First-principles data

- tetragonal PtNiCo2 (I4/mmm, tetragonal): SevenNet-0 (machine-learned potential) elastic tensor component C44 77.40 GPa, isotropic Poisson ratio (VRH) 0.378, longitudinal sound velocity vl (polycrystalline) 4.632 km/s, transverse acoustic velocity vT in polycrystalline form 2.048 km/s, elastic Debye temperature θD 299.1 K